Calculated properties

- boron moving along Si³⁺–O–Si³⁺ bridge no. 21 (bond angle 139°) at the interface between (110) silicon and SiO$_{2}$ (model E, charge state q = +1): HSE06 hybrid DFT formation energy (references: atom in bulk crystalline Si, host with the same charge) 1.22 eV, energy change ΔE of the diffusion jump -0.152 eV, E$_{mig}$ 1.59 eV
- B hopping along Si³⁺-O-C(for Si³⁺) at a Si(110)/SiO2 interface, model E (across 21: Si-O-Si 139°) with charge +1: PET-MAD (a learned potential) formation energy (references: atom in bulk crystalline Si, host with the same charge) 1.86 eV, energy change ΔE of the diffusion jump -2.08 eV
- O hopping along Si⁰-Si²⁺-NH(for O) at a Si(001)/SiO2 interface, model B (entry 33: Si-Si 2.37 Å, Si-O-Si 143°) at +1.0% strain with charge +1: PET-MAD (a learned potential) formation energy (references: atom in bulk crystalline Si, host with the same charge) -1.26 eV, energy change ΔE of the diffusion jump 4.04 eV
- Si hopping along Si³⁺-Si³⁺-O at a Si(001)/SiO2 interface, model B (entry 2: Si-Si 2.26 Å, Si-O-Si 125°) with charge +1: HSE06 hybrid DFT formation energy (references: atom in bulk crystalline Si, host with the same charge) 4.30 eV, E$_{mig}$ 0 eV